Rh(hfac)(CO)2 adsorbed on Rh(211) precovered with 5.6 CH3 per nm², 1.78 nm² cell, hfac: hexafluoroacetylacetonate
functional: rev-vdW-DF2
d_min(Rh_ads-Rh_surf): 2.61 angstrom
nearest-neighbour C_ads–Rh_surf distance: 1.99 angstrom
r(Rh–C) within the adsorbate: 2.00 angstrom
longest C-O bond length in the adsorbate: 1.31 angstrom
r(Rh–O) within the adsorbate: 2.07 angstrom
longest intra-adsorbate C-C bond length: 1.55 angstrom